DFT results

At the rVV10 level, TlCdFBr2 (space group P21/m) (remark: without LO-TO splitting) shows a top optical phonon of 318 cm⁻¹. According to PET-OMAD-S (machine-learned potential), K4Li4Se3S (space group I4mm) has a shear modulus (Hill average) of 15.79 GPa, a Young's modulus (Hill average) of 39.21 GPa, a highest zone-centre vibration of the computed cell of 384.6 cm⁻¹, an energy of mixing from KLiSe and KLiS in the P4/nmm structure of 3.246 meV/atom, a Poisson's ratio (Hill average) of 0.241 and a longitudinal speed of sound in a polycrystal of 4.130 km/s.